Calculated properties

Compound & Symmetry & Case & Functional & Remark & Result \\
\hline
single In atom on free-standing graphene with an O-doped divacancy (4 rim C atoms replaced by O) & - & - & rev-vdW-DF2 on r²SCAN+rVV10 geometries & the same calculation in r2SCAN+rVV10 missed its lab check & −ΔE_ads at the most stable site, relative to the free atom 1.17 eV; penetration transition-state energy vs. free atom 1.81 eV; ΔE_min (ref. adatom on pristine sheet) -0.22 eV; E_TS for penetration vs. adatom on the pristine sheet 2.75 eV \\
individual Zr atom on a free-standing 1H-MoS₂ membrane with a hole of one Mo atom and the six S atoms bonded to it & - & - & RPBE on r²SCAN+rVV10 geometries & the same calculation in r2SCAN+rVV10 missed its lab check; the empty opening is metastable & −ΔE_ads at the most stable site, relative to the free atom 8.31 eV; ΔE_min (ref. adatom on pristine sheet) -5.79 eV \\
one K atom on substrate-free monolayer 1H-MoSe₂ with one vacant Mo site & - & - & RPBE on r²SCAN+rVV10 geometries & the same calculation in r2SCAN+rVV10 missed its lab check & −ΔE_ads at the most stable site, relative to the free atom 2.30 eV; penetration transition-state energy vs. free atom 0.28 eV; ΔE_min (ref. adatom on pristine sheet) -1.44 eV; E_TS for penetration vs. adatom on the pristine sheet 1.14 eV \\
Al & Fm-3m & pair of substitutional tantalum (replacing aluminum) and interstitial oxygen atoms, supercell of 108 sites, pair distance 3.49 Å, 2 shared host neighbours, O with 4 neighbouring Al & r²SCAN & not checked against measurements; the interaction reaches far, so further shells and periodic images may matter; may not be converged with the k-mesh & binding energy E_b (positive values indicate an attractive interaction) -0.038 eV \\
Pd adatom on freestanding pristine 1H-MoS₂ monolayer, biaxially stretched by 4% & - & - & rev-vdW-DF2 on r²SCAN+rVV10 geometries & the same calculation in r2SCAN+rVV10 missed its lab check & −ΔE_ads at the most stable site, relative to the free atom 2.57 eV; penetration transition-state energy vs. free atom 0.63 eV \\
one Ir atom on free-standing pristine monolayer 1H-NbS2 & - & - & RPBE on rev-vdW-DF2 geometries & the same calculation in r2SCAN+rVV10 missed its lab check & −ΔE_ads at the most stable site, relative to the free atom 5.74 eV; penetration transition-state energy vs. free atom -2.57 eV \\
Cu & Fm-3m & C_i–F_Cu defect pair, 108-site cell, 3.44 Å separation, no common host neighbours, C with 6 Cu neighbours & PBEsol on rescaled r²SCAN geometries & not checked against measurements & binding energy E_b (positive values indicate an attractive interaction) 0.209 eV \\
one cesium atom on an unsupported 1T-phase PtSe₂ monolayer with one selenium vacancy on the upper side & - & - & HSE06+rVV10 on r²SCAN+rVV10 geometries & the same calculation in r2SCAN+rVV10 missed its lab check & −ΔE_ads at the most stable site, relative to the free atom 3.30 eV; penetration transition-state energy vs. free atom 2.39 eV; ΔE_min (ref. adatom on pristine sheet) -1.16 eV; E_TS for penetration vs. adatom on the pristine sheet 4.52 eV \\
one Ag atom on free-standing pristine monolayer 1T-PtS2 & - & - & rev-vdW-DF2 on r²SCAN+rVV10 geometries & the same calculation in r2SCAN+rVV10 missed its lab check & −ΔE_ads at the most stable site, relative to the free atom 1.12 eV \\
one Bi atom on free-standing pristine monolayer 1H-TaS2 & - & - & RPBE on rev-vdW-DF2 geometries & the same calculation in r2SCAN+rVV10 missed its lab check & −ΔE_ads at the most stable site, relative to the free atom 1.44 eV; penetration transition-state energy vs. free atom 4.27 eV \\
one Al atom on free-standing pristine monolayer h-BN, at 4% biaxial tension & - & - & r²SCAN+rVV10 & this method missed its lab check & −ΔE_ads at the most stable site, relative to the free atom 0.40 eV; penetration transition-state energy vs. free atom 4.30 eV; formation energy at the most stable site, referenced to bulk Al 3.34 eV; transition-state energy for passing through the sheet, relative to bulk Al 8.04 eV \\
one Ru atom on a free-standing 1H-MoTe₂ monolayer with a top-bottom Te vacancy pair at the closest possible separation & - & - & r²SCAN+rVV10 & this method missed its lab check & −ΔE_ads at the most stable site, relative to the free atom 5.41 eV; penetration transition-state energy vs. free atom -4.97 eV; formation energy at the most stable site, referenced to bulk Ru 1.26 eV; transition-state energy for passing through the sheet, relative to bulk Ru 1.70 eV; ΔE_min (ref. adatom on pristine sheet) -2.71 eV; E_TS for penetration vs. adatom on the pristine sheet -2.27 eV \\